Simulation summary

Formula, System, Theory, Remark, Result
"amorphous mixed oxide of indium, gallium and zinc in the atomic proportions 4:1:1", "In atom (bonded to 6 O; 2.95 Å from the defect) at interstitial H (charge -1; as H on metal; nearest metals In at 1.9 Å, In at 2.1 Å, In at 2.9 Å, In at 3.0 Å and Zn at 3.4 Å)", DFT (r2SCAN), "not checked against measurements; a learned potential made the glass; usually not the lowest form at this charge; without the cell's charged background, about 0.2 eV higher per unit of positive charge; with the core hole its sign may differ", "ΔE_B(In 1s, initial state) with respect to the pristine-film In average 0.14 eV; initial-state In 1s core-level binding energy shift relative to the same atom in the defect-free structure -0.01 eV"
"freestanding (101)-oriented HfO₂ thin film 8 cation layers thick, cut from the ferroelectric orthorhombic Pca2_1 phase", "polar axis [001], NH occupying surface O sites at a coverage of 3 per 36 Å² on each face", r²SCAN+rVV10, not checked against measurements; it may have no barrier to the lower form; only metastable, "cation interlayer distance d_1,2, counted from the positive polar face 1.511 Å; cation interlayer distance d_2,3, counted from the positive polar face 1.895 Å; cation interlayer distance d_3,4, counted from the positive polar face 1.907 Å; cation interlayer distance d_4,5, counted from the positive polar face 1.842 Å; cation interlayer distance d_5,6, counted from the positive polar face 1.852 Å; cation interlayer distance d_6,7, counted from the positive polar face 1.933 Å"